DFT results

Within r2SCAN, Mn2Fe3Sn3 (space group No. 47) is found to have an E_f of 0.14 eV atom⁻¹.
Within PET-OMat-S (machine-learned potential), Fe3Co4Ga (space group No. 123) is found to have an E_f of -0.13 eV atom⁻¹.
Within PET-OMat-S (machine-learned potential), Ni5PtAl2 (space group No. 139) is found to have an E_f of -0.49 eV atom⁻¹.
NiAgCu2In2 (space group No. 156) was studied in WC, where its E_f equals 0.02 eV atom⁻¹.
TaRuP (space group Pnma) was studied in MS-PBEl (remark: doubtful: it includes the strain energy of another functional's geometry), where its E_f equals -0.76 eV atom⁻¹.
NbSTe (space group No. 8) was studied in rVV10, where its E_f equals -0.75 eV atom⁻¹.
Within vdW-DF, In5AlSb6 (space group No. 6) (remark: doubtful: it includes the strain energy of another functional's geometry) is found to have an E_f of -0.12 eV atom⁻¹.
Sc2ZrNiCu2Ga3 (space group No. 46) was studied in SevenNet-0 (machine-learned potential), where its E_f equals -0.57 eV atom⁻¹.